* the gas-phase dissociation nPrOH⁺ → CH3CH2CH2O + H⁺, parent molecule: 1-propanol: ωB97M-V//ωB97X-D3(BJ) (remark: not checked against measurements) dissociation energy at 0 K 8.04 eV
* RuCl(CO)2* ⟶ RuCl(CO)* + CO* dissociation on the mixed Ru/Si-terminated (110) facet of RuSi (CsCl type): rev-vdW-DF2 (remark: this method missed its lab check) activation barrier from the adsorbed reactant 0.79 eV
* amorphous HfO₂ with 6.7 OH per 100 Å² of surface, reaction [C4H9O3P]H* + Hf(NEtMe)4 → [C4H9O3P]Hf(NEtMe)3* + HNEtMe (Hf(NEtMe)4 = tetrakis(ethylmethylamido)hafnium) at a full inhibitor layer of butylphosphonic acid (bound by BuPO3H2 + OH* → PC4H10O3* + H2O; 3.3 per nm²), less one molecule per cell,, simulation cell cross-section 1.19 nm²: ωB97M-V//r²SCAN+rVV10 (remark: not checked against measurements; one patch of a glass that a learned potential made; other bonds change too; the separated products may be too high) reaction energy (from the separated reactants to the separated products) -1.36 eV
* O at the asymmetric 35.4° grain boundary (1 -4 1)/(-11 -4 5) (Σ27) in L12 Al3Sc, energetically lowest configuration sampled, 1.88 solute atoms per square nanometre: DFT (r2SCAN) (remark: not checked against measurements) segregation energy from its most stable site in bulk Al3Sc (negative if bound) (mean per solute atom) -1.45 eV
* free pair of neutral calcium and zinc atoms, lowest unrestricted SCF solution located: scalar-relativistic PBE0 (remark: unlike r2SCAN's) net number of unpaired spins (0.3 Å apart) 0.00, net number of unpaired spins (2.4 Å apart) 0.00
* Ru on S's site in free-standing monolayer 2H-WS2: hybrid DFT (HSE06) (remark: such values missed their lab check) transition level above valence band (+1/0) 0.29 eV, transition level below conduction band (+1/0) 2.07 eV, transition level relative to the vacuum level (+1/0) -5.83 eV, transition level above valence band (0/-1) 2.20 eV, transition level below conduction band (0/-1) 0.16 eV, transition level relative to the vacuum level (0/-1) -3.91 eV
* gas-phase dissociative ionization e⁻ + FeCp(SiH3)(CO) → FeCp(CO)⁺ + SiH3 + 2 e⁻: ωB97M-V//ωB97X-D3(BJ) (remark: not checked against measurements; a ground state's spin is unsure) thermochemical threshold energy at 0 K 8.97 eV
* amorphous In-Ga-Zn oxide (In:Ga:Zn = 1:3:2), Ga atom (bonded to 5 O; 3.99 Å from the defect) at interstitial H (charge -1; as H on metal; nearest metals Ga at 1.5 Å, Zn at 2.6 Å, Ga at 3.0 Å, Ga at 3.0 Å and Ga at 3.1 Å): DFT (r2SCAN) (remark: not checked against measurements; a learned potential made the glass; usually not the lowest form at this charge; without the cell's charged background, about 0.2 eV higher per unit of positive charge; with the core hole its sign may differ) initial-state Ga 1s binding-energy shift (relative to its element's mean in the defect-free film) -0.31 eV, initial-state Ga 1s binding-energy shift (relative to the same atom without the defect) -0.49 eV
* rutile GeO2 (space group P42/mnm), Ti on Ge's site next to a vacancy of Ge, in the lowest form on its migration path: DFT (PBEsol) (remark: a rival form or path lies close; not checked against measurements) lowest principal value of the elastic dipole (positive if it expands the crystal) (charge -4, Fermi level at the valence band top) 11.0 eV, middle principal value of the elastic dipole (positive if it expands the crystal) (charge -4, Fermi level at the valence band top) 19.0 eV, highest principal value of the elastic dipole (positive if it expands the crystal) (charge -4, Fermi level at the valence band top) 23.4 eV
* the gas-phase protolysis Ni(acac)2 + N2H4 → Ni(NH2NH)(acac) + Hacac, Hacac: acetylacetone (enol), acac: acetylacetonate: ωB97X-D3(BJ) (ωB97X-V for some structures) (remark: a ground state's spin is unsure; spin-contaminated) transition-state entropy at 298 K and 1 bar (relative to the separated reactants, singlet path, step 2 of 2) -180.5 J/(mol K), zero-point contribution to the transition-state enthalpy (relative to the separated reactants, singlet path, step 2 of 2) -4.8 kJ/mol
* the reaction Ru(cymene)(chd)* → Ru(cyclo[C(CH(CH3)2)CHCHC(CH2)CHCH])(chd)* + H* on Ru(0001), chd: 1,3-cyclohexadiene, cymene: p-cymene: harmonic transition-state theory on rev-vdW-DF2 (remark: this method missed its lab check on barriers) log10 of the forward rate constant in s⁻¹ (200 °C) 10.5, log10 of the forward rate constant in s⁻¹ (300 °C) 11.0, log10 of the forward rate constant in s⁻¹ (400 °C) 11.3, log10 of the backward rate constant in s⁻¹ (300 °C, per site at unit coverages) -14.5, log10 of the reaction probability per collision from the gas (300 °C) 0.0
* Ta2Si (space group I4/mcm), Ta on Si's site paired with one Si vacancy: RPBE + transition-state theory with r²SCAN vibrations (remark: the same calculation in r2SCAN missed its lab check on diffusion in compounds) log10 of the defect's own diffusion coefficient in cm²/s at 300 °C (along c) -20.3